{"compound": "InSe", "system": "nanosheet", "method": "DFT-PBEsol", "E_vac − E_VBM [eV]": 6.0}